1. ordered Sn₀.₄₃₇₅Ge₀.₅₆₂₅ (space group P3m1, #156), neutral vacant germanium site (site 2 of 9), 48-site supercell: GGA-PBEsol (remark: doubtful: the moment doesn't fit the electron count, so bands are partly filled on this k-mesh) total magnetic moment per cell 0.570 Bohr magnetons, maximum spin magnetic moment on a single atom 0.049 Bohr magnetons
2. Cu₃In(100) (space group I4/mmm, #139), 9.5-Å-thick slab: r²SCAN+SOC (remark: doubtful: it includes the strain energy of another functional's geometry) specific surface energy 1.31 J/m^2
3. Cs₂RbFeF₆ (space group Fm3̄m, #225): GGA-PBEsol maximum spin magnetic moment on a single atom 4.040 Bohr magnetons
4. LaSc₂Al₃(110) (space group P4/mmm, #123), 4.9-Å-thick slab: r²SCAN specific surface energy 1.10 J/m^2
5. Ca₈Mg₂In (space group Imm2, #44): GGA-PBEsol V/N 34.6 Å³/atom
6. LaHf2Zn9 (space group R-3m), neutral Zn vacancy (site 2 of 3), 36-atom cell, from the pure elements: HSE (remark: doubtful: it includes the strain energy of another functional's geometry) E_f 0.74 eV
7. CaMg2MnSe4 (space group Fmmm), Bi substituting for Se (next to 1 Ca, 4 Mg and 1 Mn), 1 in 16: HSE (remark: doubtful: it includes the strain energy of another functional's geometry) substitution energy E_sub 3.58 eV
8. Mg₂ZnSSe₂(100) (space group Cmc2₁, #36), 18.5-Å-thick slab: TM EA 3.30 eV
9. Sr₃PdGa₃ (space group P1̄, #2), neutral vacant gallium site (next to 2 Ga), relative to the pure elements, supercell of 28 atoms: HSE (remark: doubtful: it includes the strain energy of another functional's geometry) E_f 1.05 eV
10. ordered GeS₀.₅Te₀.₅(110) (space group P2₁/m, #11), 13.1-Å-thick slab: HSEsol+SOC VBM depth below vacuum 5.17 eV
11. BaMnO₃ (space group R3m, #160), neutral vacant manganese site (site 3 of 3), relative to the pure elements, supercell of 30 atoms: r²SCAN E_f 8.42 eV
12. ordered SnS₀.₄Se₁.₆ (space group C2/m, #12), sheet, layer count 1: rev-vdW-DF2 (remark: doubtful) electron effective mass 0.34 mₑ
13. SrCa₃Sn₂O₈ (space group Amm2, #38): HSE mean shortest distance from Ca to any other atom 2.220 angstrom
14. BaAu3Si (space group I4mm), (100) surface, 4.7 Å film: r²SCAN+SOC WF 3.38 eV
15. AlCo₇Si₈ (space group P1, #1), well-separated dopants: r²SCAN pair binding energy (negative = bound) 0.368 eV
16. V₂MoCr(110) (space group Fm3̄m, #225), 12.6-Å-thick slab: HSE density of states within about 0.2 eV of the Fermi energy 0.764 states/eV per atom
17. Fe₂GeO₅(001) (space group Cmcm, #63), 14.2-Å-thick slab: GGA-PBEsol WF 5.88 eV
18. In2GaP2As (space group I-4m2), neutral Li interstitial, 30-atom cell, from the pure elements: r²SCAN+D3(BJ) E_f 0.20 eV
19. SrRhCoO6 (space group P312), neutral O interstitial, 27-atom cell, from the pure elements: GGA-PBEsol (remark: doubtful) E_f 0.67 eV
20. CdSn₅S₆ (space group C2/m, #12): SevenNet-l3i5 (machine-learned potential) V/N 24.4 Å³/atom
21. Pb₂CdSnSe₄ (space group P2/m, #10), neutral tin on the cadmium site, relative to the pure elements, supercell of 32 atoms: HSE (remark: doubtful: it includes the strain energy of another functional's geometry) E_f 0.31 eV
22. TiCo₂Si, (110) film, film thickness ~8 Å: GGA-PBEsol (remark: doubtful) net spin moment 0.04 μ_B/atom
23. D019 Fe₃Sn (space group P6₃/mmc, #194), substitutional indium impurity at the iron site, site fraction 1/18: GGA-PBEsol density of states within about 0.4 eV of the Fermi energy 0.817 states/eV per atom, degree of spin polarisation around EF -28.32 %, total magnetic moment per cell 37.93 Bohr magnetons, maximum spin magnetic moment on a single atom 2.379 Bohr magnetons
24. Fr₂WOCl₅(100) (space group I4mm, #107), 3.6-Å-thick slab: GGA-PBEsol specific surface energy 0.12 J/m^2
25. SrMg₆Al₂ (space group P4/mmm, #123): MACE-MPA-0 (machine-learned potential) elastic constant C44 27.87 GPa, Poisson's ratio (Hill) 0.286, vL (polycrystal) 5.330 km/s, transverse elastic wave velocity in the polycrystal 2.918 km/s, Debye temperature from elastic wave velocities 334.5 K
26. Hf2AgZn2 (space group P4/mbm): PET-OMat-S (machine-learned potential) GH 57.31 GPa, VRH-averaged elastic modulus E 146.1 GPa, elastic constant C11 176.0 GPa, elastic constant C12 91.02 GPa, elastic constant C13 73.38 GPa, elastic constant C33 152.8 GPa
27. AgBS₂, (100) film, about 13 Å thick, orientation given in the ordered crystal's axes, with tellurium in place of the outermost sulfur: HISS EA 3.88 eV
28. Cd₇Se₂Te₅ (space group R3m, #160), substitutional mercury impurity at the cadmium site (site 4 of 7), site fraction 1/21: r²SCAN+rVV10 (remark: doubtful: it includes the strain energy of another functional's geometry) substitution energy E_sub 0.93 eV
29. NiAs-type IrSn (space group P63/mmc): OFR2 density of states within about 0.4 eV of the Fermi energy 0.426 states/eV per atom
30. Pd₂CuAl₃(101) (space group P4/mmm, #123), 8.6-Å-thick slab: HSE density of states within about 0.2 eV of the Fermi energy 0.311 states/eV per atom
31. RuCo₃Ni₃ (space group R3m, #160): SevenNet-0 (machine-learned potential) V/N 11.4 Å³/atom
32. CrPt₂Ni (space group P4/mmm, #123): r²SCAN formation energy per atom -0.29 eV/atom